formula	space group	system	theory	E$_{rel}$ (reference: P31m ordering, 67% unlike pairs) [meV atom⁻¹]
Zn3SiGe2C3S3	P31m	P31m order with 33% unlike pairs	GGA-PBEsol	5.841
In$_3$AlGa$_2$P$_3$Sb$_3$	P31m, No. 157	33% unlike-species pairs, P31m ordering	GGA-PBEsol	-0.241